Computed values

According to r2SCAN meta-GGA, ThK2Cl6 (I4/mmm) has a formation energy of -2.43 eV per atom.

At the r2SCAN meta-GGA level, Sn(SeO3)2 (Pa-3) shows a formation energy of -1.14 eV per atom.

According to r2SCAN+rVV10, PdPb2I6 (P2_1/c) has a formation energy of -0.52 eV per atom.

According to r2SCAN+rVV10, U2PN (P6_3/mmc) has a formation energy of -1.18 eV per atom.

At the r2SCAN+U level, Ni2CuCs5O8 (Immm) shows a formation energy of -1.11 eV per atom.

At the r2SCAN+rVV10 level, B2CN2 (R3m) shows a formation energy of -1.04 eV per atom.

According to DFT (PBE), MnB (I4_1/amd) has a formation energy of -0.47 eV per atom. Measurements on MnB (Pnma) find a formation enthalpy of -75.31 kJ/mol (298 K).

According to r2SCAN+rVV10, RbGeI3 (Pna2_1) has a formation energy of -0.88 eV per atom.

At the r2SCAN meta-GGA level, Mn4MoB2P (I4/mcm) shows a formation energy of -0.35 eV per atom.

According to r2SCAN meta-GGA, Sn2Pd6Sb (P-62m) has a formation energy of -0.50 eV per atom.

According to r2SCAN meta-GGA, LaSbTe (Pnma) has a formation energy of -1.48 eV per atom.

According to r2SCAN+rVV10, Ni2KTe2 (I4/mmm) has a formation energy of -0.46 eV per atom.

At the r2SCAN+rVV10 level, Ta2NiTe3 (P21/m) shows a formation energy of -0.26 eV per atom.

According to HSE06 hybrid DFT, NbTaNa6Se8 (Pm) has a formation energy of -1.08 eV per atom.

At the DFT (PBE) level, Th3SiAs2 (P4/nmm) shows a formation energy of -1.15 eV per atom.

According to r2SCAN meta-GGA, FeWV (I4mm) has a formation energy of 0.10 eV per atom.

According to r2SCAN meta-GGA, Sc3Ni2As2 (R-3m) has a formation energy of -1.00 eV per atom.

At the r2SCAN meta-GGA level, Ir2RhW2B5 (Imm2) shows a formation energy of -0.38 eV per atom.

At the r2SCAN meta-GGA level, NaCrH4 (P-421m) shows a formation energy of -0.08 eV per atom.

According to DFT (PBE), MgCaF4 (I4_1/a) has a formation energy of -3.68 eV per atom.

At the DFT (PBE) level, TiO (Fm-3m) shows a formation energy of -2.27 eV per atom. Measurements on TiO (Fm-3m) find a formation enthalpy of -2.693 eV/atom (cubic, 298 K).

According to HSEsol, TlRbSe2 (I-4m2) has a formation energy of -0.72 eV per atom.

At the r2SCAN meta-GGA level, MgCN2 (I-4m2) shows a formation energy of -0.65 eV per atom. Experiment gives MgCN2 (R-3m) a formation enthalpy of -0.661 eV/atom (298 K).

According to DFT (PBE), In2PtLi2 (Pn-3m) has a formation energy of -0.36 eV per atom.

At the r2SCAN meta-GGA level, Pd2TeSe3 (P1) shows a formation energy of -0.31 eV per atom.

At the HSE06 hybrid DFT level, BaRa2PoO6 (C2/m) shows a formation energy of -2.00 eV per atom.

According to DFT (PBE), Zr2Hf3Mg2O12 (P-1) has a formation energy of -3.25 eV per atom.

According to r2SCAN+rVV10, RuMnCl6 (C2/c) has a formation energy of -1.14 eV per atom.

According to DFT (PBE), VMnO3 (R3c) has a formation energy of -1.95 eV per atom.

At the r2SCAN meta-GGA level, NaSi2O4(OH)·H2O (Fdd2) shows a formation energy of -2.18 eV per atom.

At the r2SCAN meta-GGA level, PtNiTh2 (Amm2) shows a formation energy of -0.82 eV per atom.

At the r2SCAN meta-GGA level, MgBaF4 (P-62m) shows a formation energy of -3.91 eV per atom.